formula & case & method & remark & shift in electron barrier height (positive if the EWF increases) [eV] \\
\hline
N vacancy in a stack of monoclinic HfO2(010) between TiN(001) electrodes with 7.5 more O per nm² & located in the electrode at a distance of 4.4 Å from interface #1, CN = 6 (Ti), areal concentration 9.4×10¹³ cm⁻² & LAK & one site in one model; only its sign was checked against measurements & -0.01 \\
Al-for-N substitution in a monoclinic ZrO₂(010) stack with TiN(001) electrodes on both sides and 5.5 extra O per nm² & 2.0 Å from the electrode's outer plane at interface 1, at a site bonded to 5 Ti, 9.2×10¹³ per cm² & PBEsol & one site in one model; the defect moves or rebonds away from this site; includes another atom's leaving its site; only its sign was checked against measurements & -0.33 \\
Cl_O in orthorhombic Hf₀.₅Zr₀.₅O₂ between TiN(111) electrodes with 5.6 extra O per nm² & 1.5 Å from the terminating plane of the electrode at interface 1, local bonding 2 Hf + 3 Ti, density per area 6.3×10¹³ cm⁻² & LAK & one site in one model; the oxide holds a little charge at the Fermi level; only its sign was checked against measurements & -0.05 \\
substitutional carbon defect (C_O) in a junction of orthorhombic Hf₀.₅Zr₀.₅O₂ between two W(001) slabs & topmost electrode plane facing the oxide at interface 1, 2 Hf + 1 W ligands, N_s = 7.5×10¹³ cm⁻² & r2SCAN & one site in one model; the defect moves or rebonds away from this site; the oxide holds a little charge at the Fermi level; only its sign was checked against measurements & 0.01 \\